First-principles data

Within MACE-MPA-0 (machine-learned potential), a (11-20)-oriented surface of hexagonal AgAuIn2O4 (space group P-6m2) (t_film = 4.9 Å) is found to have a specific surface energy of 0.80 J m-2.
The (11-20) surface of AlInO3 (space group R3c) (7.7 Å film) was studied in PET-OMat-S (machine-learned potential), where its specific surface energy equals 1.16 J m-2.
A (110)-oriented surface of AlAs (t_film = 12.0 Å) was studied in MACE-MPA-0 (machine-learned potential), where its specific surface energy equals 0.65 J m-2.
A (010)-oriented surface of monoclinic PdNi3GeSi (space group P21/m) (t_film = 5.6 Å) was studied in MACE-MPA-0 (machine-learned potential), where its specific surface energy equals 1.74 J m-2.
Within MACE-MPA-0 (machine-learned potential), a (001)-oriented surface of D1a WNi4 (t_film = 3.6 Å) is found to have a specific surface energy of 2.60 J m-2.
Within GGA-PBEsol, a (111)-oriented surface of cubic Ca2OsH6 (space group Fm-3m) (t_film = 8.3 Å) is found to have a specific surface energy of 0.59 J m-2.
A (11-20)-oriented surface of hexagonal ordered Hf0.5Zr0.5 (space group P-6m2) (t_film = 7.9 Å) was studied in GGA-PBE (remark: doubtful: it includes the strain energy of another functional's geometry), where its specific surface energy equals 1.74 J m-2.
The (010) surface of In4AlP3Sb2 (space group R3m) (4.3 Å film) was studied in GGA-PBEsol, where its specific surface energy equals 0.47 J m-2.
A (001)-oriented surface of cotunnite-type SrH2 (t_film = 7.2 Å) was studied in GGA-PBEsol, where its specific surface energy equals 0.62 J m-2.
Within GGA-PBEsol, a (0001)-oriented surface of rhombohedral AlP (space group R-3m) (t_film = 19.7 Å) is found to have a specific surface energy of 1.54 J m-2.
Within GGA-PBEsol, a (10-10)-oriented surface of delta-Ni2Al3 (t_film = 3.5 Å) (remark: doubtful: it includes the strain energy of another functional's geometry) is found to have a specific surface energy of 2.37 J m-2.
A (11-20)-oriented surface of trigonal In2GaSb3 (space group P3m1) (t_film = 4.5 Å) was studied in LDA (remark: doubtful: it includes the strain energy of another functional's geometry), where its specific surface energy equals 0.49 J m-2.
Within PET-MAD-S 1.6 (machine-learned potential), a (10-10)-oriented surface of trigonal Ti3CN2 (space group P-3m1) (t_film = 7.8 Å) is found to have a specific surface energy of 3.44 J m-2.
A (001)-oriented surface of orthorhombic Ti2WGe6 (space group C222) (t_film = 20.1 Å) was studied in LDA (remark: doubtful: it includes the strain energy of another functional's geometry), where its specific surface energy equals 1.78 J m-2.
The (010) surface of NiSi (space group Pmmn) (11.4 Å film) was studied in GGA-PBE, where its specific surface energy equals 1.61 J m-2.
Within r²SCAN, a (110)-oriented surface of orthorhombic Cd3Se2Te (space group Cmc21) (t_film = 8.7 Å) is found to have a specific surface energy of 0.27 J m-2.
Within r²SCAN, a (010)-oriented surface of orthorhombic BiSI (space group Pnma) (t_film = 4.2 Å) (remark: doubtful: it includes the strain energy of another functional's geometry) is found to have a specific surface energy of 0.18 J m-2.
A (11-20)-oriented surface of rhombohedral TiWCP (space group R3m) (t_film = 6.3 Å) was studied in GGA-PBEsol, where its specific surface energy equals 2.39 J m-2.
A (110)-oriented surface of chalcopyrite CuGaSe2 (t_film = 4.0 Å) was studied in rev-vdW-DF2 (remark: doubtful: it includes the strain energy of another functional's geometry), where its specific surface energy equals 0.43 J m-2.
Within r²SCAN, a (010)-oriented surface of monoclinic NbW2SiGe5 (space group Cm) (t_film = 9.3 Å) (remark: doubtful: it includes the strain energy of another functional's geometry) is found to have a specific surface energy of 1.89 J m-2.
A (100)-oriented surface of orthorhombic Ru2NiAl3 (space group Cmmm) (t_film = 8.2 Å) was studied in MACE-MPA-0 (machine-learned potential), where its specific surface energy equals 2.26 J m-2.
Within GGA-PBE, a (100)-oriented surface of orthorhombic Al3P2As (space group Imm2) (t_film = 11.8 Å) is found to have a specific surface energy of 0.82 J m-2.
Within AM05, a (111)-oriented surface of cubic PdAl2 (space group Fm-3m) (t_film = 13.7 Å) (remark: doubtful: it includes the strain energy of another functional's geometry) is found to have a specific surface energy of 1.29 J m-2.
Within PET-OMat-S (machine-learned potential), a (100)-oriented surface of MoSi2-type Cr2Al (t_film = 7.3 Å) is found to have a specific surface energy of 2.63 J m-2.